Simulation summary

* Y3Ti/amorphous ZrO2: DFT-r2SCAN (remark: a learned potential made the glass; this method failed a lab check: effective work function on HfO₂) effective work function 3.55 eV
* I4/mmm La2BiO2(103) on C2/m Pt3Si(110): r2SCAN+rVV10 W_sep 1.96 J m-2, minimum atom–atom distance between film and substrate 1.71 Å, contact potential difference Φ(La2BiO2) − Φ(Pt3Si) -1.98 eV
* Fm-3m Pt(111) on Fm-3m K2Pt(111): r2SCAN+rVV10 with HSE06 band edges (remark: this method failed a lab check: a barrier's change between two metals on one substrate) Schottky barrier to the conduction band 0.449 eV, Schottky barrier to the valence band 1.38 eV
* Ta on InGaP2(110): r2SCAN with HSE06 band edges (remark: this method failed a lab check: a barrier's change between two contacts on one III–V crystal; this method failed a lab check: a barrier's change between two nitrides or other such compounds on Si or Ge) Schottky barrier to the conduction band 1.01 eV, Schottky barrier to the valence band 0.723 eV
* P2/c MgWO4(010) on F-43m BAs(110): r2SCAN+rVV10 with HSE06 band edges VBO (MgWO4 − BAs) -3.70 eV, CBO (MgWO4 − BAs) -0.644 eV
* orthorhombic VB(010)/cubic SrN2O6(100) junction: r2SCAN+rVV10 (remark: this method failed a lab check: work of separation) W_sep 3.93 J m-2
* Pm-3m SrTiO3(100) on P42/nmc HfO2(001): r2SCAN+rVV10 with HSE06 band edges VBO (SrTiO3 − HfO2) 1.03 eV, CBO (SrTiO3 − HfO2) -1.94 eV
* cubic ZnGa2O4(110)/cubic MgAl2O4(110) junction: r2SCAN+rVV10 W_sep 4.48 J m-2, minimum atom–atom distance between film and substrate 1.91 Å, interfacial dipole shift 0.865 eV